DFT results

Within HSE, Pd on Ti's site in rutile TiO2 [P42/mnm] (charge +2, spin 1, about Cs symmetry, nucleus: O with 3 Ti at 1.91 to 2.10 Å, 2.7 Å from the atom with the most spin) (remark: a lower, rearranged state exists) is found to have a smallest-magnitude principal value of the ¹⁷O hyperfine tensor of -0.42 MHz, an oxygen-17 hyperfine interaction tensor eigenvalue with the middle absolute value of -8.86 MHz, a ¹⁷O HFC principal value A$_{ii}$ (greatest in magnitude) of -10.4 MHz and a core-polarization contribution to the ¹⁷O isotropic hyperfine coupling constant of 4.94 MHz.

cubic BN (F-43m) doped with Sn on 6.25% of the B sites (5.3×10²¹ cm⁻³) (periodic array of neutral dopants, at the undoped r2SCAN lattice, no spin-orbit coupling) was studied in LAK on r2SCAN geometries (remark: the same calculation in HSE06 missed its lab check), where its electron Drude effective mass equals 0.588 m0 and its intraband plasma frequency equals 3.53 eV.

Within rev-vdW-DF2, Si2H6 adsorbed on Ni-terminated δ-Ni2Si(100) (axes b < a < c) precovered with 5.7 Cl per nm² (1.05 nm² cell) (remark: this method missed its lab check on clean surfaces; the layer rearranges into a higher form than its reference, and a lower one may exist; it may split as it lands) is found to have a chemisorption or physisorption energy (negative if bound) of -1.52 eV and a weakening of adsorption relative to the clean surface (positive if weaker) of 1.48 eV.

Within r2SCAN+rVV10, ZrO$_{2}$ (polar orthorhombic, No. 29) doped with La on 6.25% of cation sites and Cl on 3.12% of anion sites (stress-free, one quasi-random Zr30La2O62Cl2 cell, lowest unconstrained path found for polarization reversal in 32 formula units) (remark: not checked against measurements; the saddle is unconfirmed) is found to have a transition-state energy for polarization switching, relative to the initial polar state of 47.5 meV per formula unit.

The vacancy-magnesium pair (v$_{O}$–Mg$_{Hf}$) in HZO (HfZrO$_{4}$) [Pc] (polar orthorhombic phase, Hf and Zr in alternate (001) planes, charge -1, spin 1/2, on the O site with 2 Hf and 1 Zr at a mean 2.11 Å, about C1 symmetry, nucleus: Hf with 6 O at 2.01 to 2.23 Å, 3.58 Å from the atom with the most spin) was studied in HSE (remark: the isotropic part lacks core polarization), where its hafnium-177 hyperfine interaction tensor eigenvalue closest to zero equals 70.2 MHz, its ¹⁷⁷Hf A-tensor eigenvalue of intermediate magnitude equals 73.1 MHz and its hafnium-177 hyperfine interaction tensor eigenvalue farthest from zero equals 99.7 MHz.

Within HSE06 ΔSCF on r2SCAN geometries, a Ga atom (neighbours O at 1.84, 1.89 and 1.90 Å; H at 1.62 Å; nearest metal Ga at 3.01 Å; 1.62 Å from the defect) at an O vacancy holding two H (charge +2; as one H on metal and a hydroxyl; the missing O was bonded to 1 In, 2 Ga and 1 Zn; nearest metals Ga at 1.8 Å, Ga at 2.3 Å, In at 2.4 Å, Zn at 2.8 Å and Ga at 3.4 Å) in amorphous In-Ga-Zn-O (In:Ga:Zn = 2:3:1) (remark: not checked against measurements; a learned potential made the glass; without the cell's charged background, about 0.2 eV higher per unit of positive charge) is found to have a Ga 2p XPS binding energy shift vs. the mean over Ga atoms in the defect-free film of -0.06 eV.

Within GGA-PBEsol, the band of the antisymmetric C-H stretch of CH3 bonded to O (4 modes per cell) at the reacting site after the step N-H* + Si(nPr)(OMe)3 → N-Si(nPr)(OMe)2* + MeOH on β-phase Si$_{3}$N$_{4}$ (0001) surface with areal densities of 6.0 NH$_{2}$/nm² and 6.0 NH/nm² (1.5 nm² cell) (remark: not checked against measurements; the product may have lower forms) is found to have a surface-normal component of the infrared intensity per cell of 11 km/mol.

Within transition-state theory on r2SCAN+rVV10, the reaction La-O-H* + InMe3 → La-O-InMe2* + CH4 (next cycle's ligand exchange; following O-H* + LaCp3 → O-La(C5H5)2* + CpH and then O-La(C5H5)2* + H2O → O-La(C5H5)(OH)* + CpH and then O-La(C5H5)(OH)* + H2O → O-La(OH)2* + CpH; the grafted La is bonded to two O and two OH of the surface) on α-cristobalite SiO2(101) with 4.9 single silanols per nm² (1.63 nm² cell) (remark: this method missed its lab check on barriers; a higher saddle may lie on the way; the reference surface relaxed to a lower form; the starting fragment isn't quite the equation's) is found to have a log_10 r for barrier crossing from the gas phase (r in s⁻¹ per unoccupied site, p = 1 Torr, T = 300 °C) of 3.2, a log_10 r for barrier crossing from the gas phase (r in s⁻¹ per unoccupied site, p = 1 Torr, T = 400 °C) of 2.8, a log_10 k(100 °C) for barrier crossing by the adsorbed reactant (k in s⁻¹) of 0.1, a log_10 k(200 °C) for barrier crossing by the adsorbed reactant (k in s⁻¹) of 2.5, a log_10 k(300 °C) for barrier crossing by the adsorbed reactant (k in s⁻¹) of 4.0 and a log_10 k(400 °C) for barrier crossing by the adsorbed reactant (k in s⁻¹) of 5.1.

Within r2SCAN+rVV10//rev-vdW-DF2, SiH$_{2}$Cl$_{2}$(ads) → SiH$_{2}$Cl(ads) + Cl(ads) on Si-terminated NbSi$_{2}$(10$\bar{1}$2), CH$_{3}$O-precovered at 7.8 nm⁻² (1.53 nm² cell) (remark: the same calculation in rev-vdW-DF2 missed its lab check on clean surfaces' barriers; the surface itself rearranges; an adsorbed state may be short-lived; it may split as it lands; the layer rearranges into a higher form than its reference, and a lower one may exist; only an estimate, as no saddle converged; further bonds break past the saddle) is found to have a forward activation barrier from the adsorbed reactant of 1.65 eV.

Within r2SCAN molecular dynamics, one impact of a neutral 25 eV Ar atom on rearranged form of amorphous Al2O3 with F (incident along the normal, aimed at a point 0.1 Å from the highest Al atom, on a line that passes 0.84 Å from F 1.3 Å above the top and 0.10 Å from Al at the top, slab at 0 K) (remark: not checked against measurements; one trajectory, not a mean; a learned potential made the glass) is found to have a number of slab bonds broken and not re-formed between the remaining atoms after relaxation of 2 and a number of new bonds in the slab between the atoms that remain, after relaxing of 2.

wurtzite AlN with Be on 12.5% of the cation sites and Sn on 12.5% of the cation sites (stress-free, one quasi-random Al36Be6Sn6N48 cell, lowest unconstrained path found for polarization reversal in 48 formula units) was studied in r2SCAN+rVV10, where its volume per cation site at the transition state equals 21.56 Å3, its c/a ratio in the transition-state geometry equals 1.616 and its calculated electronic band gap (at the transition state) equals 2.4 eV.

the first intermediate in the aqueous cleavage of the Si-N bond of Si(NH2)F2-NHSiH3 (a cluster model of silicon nitride) by two HF (3 further explicit waters, etchant at 1 mol/L, its parts already together, associative path; at this point: adduct) was studied in ωB97M-V/SMD//B3LYP-D4, where its Wiberg index of the scissile Si–N bond to the leaving group equals 0.77, its IAO charge on the central Si atom equals 1.96 e and its IAO partial charge of the leaving nitrogen atom equals -1.18 e.

The tantalum-sulfur pair (Ta$_{Hf}$–S$_{O}$) in monoclinic hafnium dioxide (charge 0, spin 1/2, on the O site with 3 Hf at a mean 2.08 Å, about C1 symmetry, nucleus: Ta with 6 O at 2.08 to 2.21 Å and 1 S at 2.32 Å, part of the defect and with the most spin) was studied in HSE (remark: transition-metal guests' couplings missed their lab check; much of the isotropic part may be the PAW potential's error; the PAW potential made test molecules' isotropic parts too large; the orbital term is left out, and may be large; the isotropic part lacks core polarization; in a test radical the isotropic part was over 25% off the all-electron value), where its principal ¹⁸¹Ta HFCC (lowest in magnitude) equals -300 MHz, its ¹⁸¹Ta principal hyperfine constant of second-largest magnitude equals -388 MHz and its principal ¹⁸¹Ta hyperfine coupling constant (largest in magnitude) equals -517 MHz.

subsurface interstitial O under the Al/Ru-terminated RuAl(110) surface (the most weakly bound atom of an adsorbed layer of 10.5 O atoms/nm² (8 per cell), with the others left on the surface, most stable site 2.15 to 4.3 Å deep) was studied in rev-vdW-DF2 (remark: this method missed its lab check on pure metals), where its energy with respect to surface-adsorbed O equals 1.68 eV.

A surface Ta atom (bonded to 10 Ta, and to O and 2 C of the adsorbate; 0.1 Å above the adsorbate-free surface's top heavy atom) beside intact adsorbed acetylacetone (enol) on bare Ta(110) (coverage 0.81 per nm²) was studied in RPBE ΔSCF on r2SCAN+rVV10 geometries (remark: its lab check passed, but had no case like this), where its E$_{B}$(Ta 4f7/2) (E$_{F}$ = 0, calibrated to one experimental line) equals 22.31 eV and its Ta 4f7/2 binding energy shift relative to the substrate peak equals 0.74 eV.

the aqueous Si(OH)$_{3}$-OSi(OH)$_{3}$ + HF reaction (Si–O cleavage, SiO$_{2}$ cluster model) (4 further explicit waters, etchant at 1 mol/L, associative path) was studied in ωB97M-V/SMD//B3LYP-D4 (remark: this method missed its lab check), where its relative free energy of the product complex (PC) at 25 °C, with the sum of the isolated reactants set to zero equals 4.2 kJ mol⁻¹.

Within RPBE on rescaled rev-vdW-DF2 geometries, a substitutional palladium impurity on a host site 2.3 Å below the stepped (10$\bar{1}$5) face of ruthenium (remark: the same calculation in rev-vdW-DF2 missed its lab check on pure metals) is found to have an energy to replace one ruthenium atom with palladium using the elemental solids as reservoirs of 0.72 eV and an impurity segregation energy, E(this site) − E(same site type 3.9 Å deep) of 0.21 eV.

Within r²SCAN, Cl bound to the N vacancy in Ti$_{2}$CN [I4$_{1}$/amd] (Cl next to 6 Ti and 8 C and 4 N) (remark: rough, from a coarse k-mesh) is found to have a defect relaxation volume of 12.1 Å3.

Within DD-r2SCAN, the lithium-beryllium pair (Li$_{i}$–Be$_{Ga}$) in beta-gallia (in its lowest form at each charge) (remark: the supercell may bias an open shell's anisotropy; not checked against measurements) is found to have a lowest principal elastic dipole moment at charge +1 and E$_{F}$ = E$_{v}$ (positive sign: defect expands the lattice) of -8.0 eV, a second-largest principal value of the elastic dipole tensor P$_{ij}$ at q = +1 with the Fermi level at the valence band edge (positive sign for expansion) of 3.0 eV and a maximum eigenvalue of the elastic dipole tensor P$_{ij}$ for q = +1 and E$_{F}$ = E$_{VBM}$ (positive = expansive) of 9.2 eV.

EtCp-covered CoSi$_{2}$(110) with Co/Si termination (1.21 nm² cell) was studied in rev-vdW-DF2 (remark: lies above a mixture of thinner and denser layers in rev-vdW-DF2), where its work function at a coverage of 4.1 per nm² equals 3.71 eV and its mean Bader partial charge summed over each adsorbate, at 4.1 adsorbates per square nanometer equals -0.59 e.

the gas-phase dissociation MnCp(CO)(OH2)⁻ (in loosely held pieces) → Mn(CO)(OH2)⁻ (as loosely held pieces) + Cp was studied in ωB97M-V//ωB97X-D3(BJ) (remark: not checked against measurements; spin-contaminated; a ground state's spin is unsure), where its 0 K dissociation energy equals 3.28 eV.

Within LDA on r2SCAN+rVV10 geometries, a free-standing (100) film of 6 cation layers cut from cubic (fluorite, Fm-3m) CeO2 (with 1 × (O added as a peroxide) on each face per 29 Å² cell) (remark: not checked against measurements) is found to have a γ$_{surf}$ (mean of both faces, relative to the crystal and free O2 at 0 K) of 1.5 J m-2, a ΔE relative to bulk Fm-3m fluorite and free O$_{2}$ (0 K) of 455.9 meV per cation, a surface peroxide formation energy E$_{f}$ per extra O atom (bare slab reference, O$_{2}$ reservoir, negative if favorable) of -0.781 eV and an absolute vacuum-level difference between the two surfaces of 0.00 eV.

An oxygen interstitial (O$_{i}$) in magnesia (MgO) (net spin 1 μB at charge -1 and 0 μB at charge -2) was studied in HISS (remark: one charge is never the lowest (negative U); this method missed its lab check), where its double acceptor level (1−/2−) above E$_{v}$ equals 5.29 eV and its double acceptor level (1−/2−) below E$_{c}$ equals 2.52 eV.

Within RPBE, F at the asymmetric 60° grain boundary (-9 3 4)/(-5 -1 20) in C11b MoSi2 (lowest arrangement found, 3.32 solute atoms per nm²) (remark: not checked against measurements; the solute changed the boundary's structure; counted from an added atom in the bulk, though it's lower there on a host's site; may not be converged with the cell's size; a lower structure may exist) is found to have a segregation energy from an interstitial site in bulk MoSi2 (negative if bound) (mean per solute atom) of -4.35 eV.